Simulation summary

According to PBEsol, the (0001) surface of rhombohedral nickel sulfide (Ni3S2) (R32) (film thickness 4.7 Å) has a mean nearest-neighbour distance of 2.161 Å, a film thickness (nucleus to nucleus) of 3.799 Å and a separation of the closest pair of atoms of 2.149 Å. At the PBE level, Sb substituting for P in zinc-blende InP (F-43m) (1 in 16) shows a substitution energy of 0.54 eV. According to PET-MAD-S 1.6 (machine-learned potential), the (11-20) surface of ferroelectric LiNbO3 (R3c) (7.8 Å film) has a γ_surf of 1.30 J/m². At the PBEsol level, the (110) surface of CsCl-type SiCo (Pm-3m) (film thickness 17.7 Å) (remark: doubtful: it includes the strain energy of another functional's geometry) shows a γ_surf of 1.24 J/m². According to MACE-MPA-0 (machine-learned potential), CoNiAl2 (P21) (remark: without LO-TO splitting) has a highest phonon wavenumber at q = 0 (without LO–TO splitting) of 364 cm-1. At the PBE level, the (10-10) surface of SrMg2FeH8 (P-3m1) (7.8 Å film) (remark: doubtful) shows an E_vac − E_VBM of 3.99 eV. According to HSE06@PBE, the (10-10) surface of wurtzite AlP (P63mc) (film thickness 13.4 Å) has an E_vac − E_VBM of 6.17 eV. According to AM05+U, cubic yttrium holmium nitride (Y3HoN4) (Pm-3m) (remark: doubtful: the run may have ended in a false, metastable or unconverged electronic or spin state) has a net magnetization of 0.50 μB/atom. At the PBEsol level, a neutral indium vacancy defect (Vac(In)) (site 2 of 2) in monoclinic scandium indium nitride (ScInN2) (P2/m) (cell size N_atoms = 24) shows a mean outward NN displacement Δr around the defect of 0.106 Å and a largest displacement magnitude among host-lattice atoms of 0.115 Å. According to PBE, the (110) surface of tetragonal NbMo intermetallic (I41/amd) (film thickness 4.5 Å) has a work function φ of 4.01 eV. In the lab, undoped Ga0.5In0.5P (CuPt-ordered, R3m) shows a band gap of 1.85 eV (298 K, ordered alloy, smallest gap observed). At the PBEsol level, carbon at the phosphorus position (C(P)) (next to 3 Ga and 1 In) in CuPt-ordered InGaP2 (R3m) (biaxially strained by +1.5% in the (0001) plane ({111} in cubic notation), substituted fraction 1/14) shows a theoretical widest band gap in the vicinity of the Fermi level of 0.414 eV and a theoretical HOMO-LUMO gap of 0.000 eV. When TaN (hexagonal) is measured, the formation enthalpy is -251 kJ/mol (298 K). At the PBEsol level, hexagonal tantalum nitride (TaN) (P-62m) shows a formation energy per atom of -1.33 eV atom⁻¹.